Computed values

Q: What does LDA give for LaHS2 (P21/m) (remark: doubtful)?
A: The reciprocal of the direction-averaged inverse hole effective mass is 0.746 m0.

Task: estimate the r²SCAN+rVV10 result for Mg3FeO4 (Pm-3m, No. 221) (remark: not the ground state).
Answer: volume per atom 9.4 Å3/atom

Q: What does PBEsol give for Ba2Ta2O7 (C2/m)?
A: The softest optical mode frequency at q = 0 (negative if unstable) is 66.90 1/cm, the orientationally averaged electronic relative permittivity ε_r,∞ is 3.383 and the long-wavelength index of refraction (isotropic average) is 1.839.

Q: What does PBEsol give for ordered MgS0.25Se0.25Te0.5 (R3m, No. 160)?
A: The softest optical mode frequency at q = 0 (negative if unstable) is 27.50 1/cm.

Task: estimate the PBEsol result for Ag3NbS3Se (R3m, No. 160) (remark: without LO-TO splitting).
Answer: top zone-centre optical mode 386 1/cm

Q: What does r²SCAN-L give for NbRuPtAl (I-4m2, No. 119)?
A: The heat of formation is -0.64 eV/atom.

Task: estimate the PBEsol result for Nb5In (P4/mmm, No. 123).
Answer: D(E) averaged from about 0.2 eV below to about 0.2 eV above E_F 0.760 states/eV per atom, shear modulus (VRH average) 51.49 GPa, Hill-averaged Young's modulus 140.0 GPa, elastic tensor component C11 251.9 GPa, elastic tensor component C12 129.4 GPa and elastic tensor component C13 124.9 GPa

Q: What does PBEsol give for Hf2NbC3 (P-3m1, No. 164) ([0001] axis strained uniaxially by +0.8%) (remark: without LO-TO splitting)?
A: The top zone-centre optical mode is 641 1/cm.

Q: What does LDA give for HfTi2SiC4 (P3m1, No. 156) (ε_biax = +1.6% in the (0001) plane, all other strains zero)?
A: The theoretical direct band gap is 0.837 eV.

Task: estimate the PBEsol result for KMgSb (P4/nmm, No. 129).
Answer: theoretical direct band gap 1.319 eV

Task: estimate the HSE06 result for TaNb4CN4 (P3m1, No. 156).
Answer: D(E) averaged from about 0.2 eV below to about 0.2 eV above E_F 0.217 states/eV per atom

Q: What does PBEsol+D3(BJ) give for CaBiS2Br (C2/m, No. 12) (remark: doubtful: it includes the strain energy of another functional's geometry)?
A: The heat of formation is -1.42 eV/atom.

Task: estimate the MACE-MPA-0+D3(BJ) (machine-learned potential) result for K2TlBiI4Br2 (P1, No. 1).
Answer: heat of formation -1.28 eV/atom

Task: estimate the PET-OMAD-S (machine-learned potential) result for Cd2La2Sb2N (I4/mmm).
Answer: softest optical mode frequency at q = 0 (negative if unstable) 55.03 1/cm

Q: What does PET-MAD-S 1.6 (machine-learned potential) give for CaZnSn (F-43m)?
A: The B_0 is 46 GPa.

Task: estimate the PBEsol result for rutile SnO2 (P4_2/mnm, No. 136).
Answer: softest optical mode frequency at q = 0 (negative if unstable) 102.8 1/cm

Q: What does TPSS give for ordered YOBr0.5I0.5 (P4mm, No. 99) (shear strain of +4.5% between the [110] and [001] directions)?
A: The theoretical band gap is 3.70 eV.

Task: estimate the HSE06+D3(BJ) result for ordered In0.75Ga0.25Te0.25Se0.25S0.5 (Cm, No. 8).
Answer: electron effective mass 0.17 m0

Q: What does B1WC give for PbSnSSe (R3m, No. 160)?
A: The theoretical band gap is 0.36 eV.

Task: estimate the PBEsol result for In4Ga3P3As4 (R3m, No. 160) ([0001] axis strained uniaxially by -1.5%).
Answer: volume per atom 24.4 Å3/atom

Q: What does SCAN give for NaCa2CsCl6 (R3)?
A: The electron effective mass is 0.45 m0.

Task: estimate the r²SCAN+rVV10 result for Cs2KInI4 (P2/m, No. 10) (remark: doubtful).
Answer: reciprocal of the direction-averaged inverse hole effective mass 1.190 m0

Task: estimate the PET-OMAD-S+D3(BJ) (machine-learned potential) result for CaMgSbCl (R-3m, No. 166).
Answer: softest optical mode frequency at q = 0 (negative if unstable) 66.31 1/cm

Task: estimate the PET-OMat-S (machine-learned potential) result for L12 NbRu3 (Pm-3m, No. 221) (ε_biax = -2.4% in the (111) plane, all other strains zero).
Answer: softest optical mode frequency at q = 0 (negative if unstable) 128.1 1/cm